aqueous cleavage of the Si-O bond of Si(OH)2-O in the ring Si(OH)2O(SiH2O)4 (a cluster model of SiO2) by OH⁻ with N(CH3)4⁺, 3 further explicit waters, etchant at 1 mol/L, its parts already together, associative path by ωB97M-V/SMD//B3LYP-D4 (remark: this method missed its lab check) → electronic energy of the reactant complex relative to the separated reactants -108.3 kJ/mol, electronic energy of the first transition state relative to the separated reactants (Si-O forms and H transfer) -53.8 kJ/mol, electronic energy of the intermediate relative to the separated reactants (adduct) -111.4 kJ/mol, electronic energy of the second transition state relative to the separated reactants (Si-O breaks) -76.3 kJ/mol, electronic energy of the product complex relative to the separated reactants -110.0 kJ/mol